Simulation summary

Compound	Symmetry	Method	Photon energy hν at the 1 per micron onset of direct absorption [eV]	Theoretical blueshift of the absorption onset from the bandgap [eV]	Photon energy hν at the 10 per micron onset of direct absorption [eV]	Optical absorption coefficient for vertical transitions at a wavelength of 589 nm [per μm]	Ideal solar conversion efficiency of a 0.5 micron thick PV cell without phonon-assisted absorption [%]
monoclinic K3GdF6	P21/c, monoclinic	r²SCAN shifted to the HSE06 gap	8.57	0.22	9.34	0.00	0.0
triclinic ZnCo(HPO3)2·5H2O	P-1, triclinic	r²SCAN+U shifted to the HSE06 gap	6.28	1.23	7.75	0.00	0.0
triclinic K4(H3AsO4)(HSO4)2(SO4)	P-1, triclinic	r²SCAN shifted to the HSE06 gap	6.97	0.56	8.45	0.00	0.0
monoclinic PbInClF2	P21/m, monoclinic	r²SCAN+rVV10 shifted to the HSE06 gap	3.47	0.29	3.59	0.00	1.3
orthorhombic Li4ZnN3H3	Imm2, orthorhombic	r²SCAN shifted to the HSE06 gap	3.52	0.03	4.87	0.00	1.1
rhombohedral La3LuZr4O14	R-3m, rhombohedral	r²SCAN shifted to the HSE06 gap	5.71	0.60	6.34	0.00	0.0
triclinic C14H11Cl3N4O2	P-1, triclinic	r²SCAN+rVV10 shifted to the HSE06 gap	4.31	0.05	4.31	0.00	0.0
rhombohedral Pb2MgTeO6	R-3, rhombohedral	r²SCAN shifted to the HSE06 gap + spin-orbit coupling	4.09	0.08	4.37	0.00	0.0